We ran PBEsol on U2Rh2Ga (space group P4/mbm) and found that its formation energy is -0.33 eV per atom.
We ran SG4 on Au8AgSn2 (space group C2/m) (remark: doubtful: it includes the strain energy of another functional's geometry) and found that its formation energy is -0.07 eV per atom.
We ran OFR2 on CaYB2O6 (space group R-3) and found that its formation energy is -2.76 eV per atom.
We ran PBEsol on MgGeF6 (space group P-31c) and found that its formation energy is -2.88 eV per atom.
We ran r²SCAN on TiFeCoSi (space group P4222) (remark: doubtful: it includes the strain energy of another functional's geometry) and found that its formation energy is -0.41 eV per atom.
We ran BEEF-vdW on MnFe2Si3 (space group Cmmm) and found that its formation energy is -0.25 eV per atom.
We ran PBEsol on U3Fe2NiAl3 (space group P-62m) (remark: doubtful) and found that its formation energy is -0.20 eV per atom.
When SnMg3O4 (space group R-3m) is calculated with vdW-DF-C09 (remark: doubtful: it includes the strain energy of another functional's geometry), the formation energy is -2.43 eV per atom.
We ran MACE-MPA-0 (machine-learned potential) on Fe4Pt3 (space group I4/mmm) and found that its formation energy is -0.18 eV per atom.
We ran optB88-vdW on Rb2K2ZnBi2 (space group R-3m) and found that its formation energy is -0.45 eV per atom.
When WMoP2As2 (space group Cm) is calculated with PBEsol, the formation energy is -0.39 eV per atom.
When Fe2NiPd (space group P4/nmm) is calculated with r²SCAN, the formation energy is -0.09 eV per atom.
When NbVTi2O8 (space group C222) is calculated with PBEsol, the formation energy is -2.86 eV per atom.
We ran MACE-MPA-0 (machine-learned potential) on Zn3HfSnO7 (space group I4mm) and found that its formation energy is -1.63 eV per atom.
When H2HgF4 (space group C2/m) is calculated with PBEsol+D3 (remark: doubtful: it includes the strain energy of another functional's geometry), the formation energy is -1.56 eV per atom.
We ran PBEsol on Pt2Ti3Si4 (space group P3m1) and found that its formation energy is -0.50 eV per atom.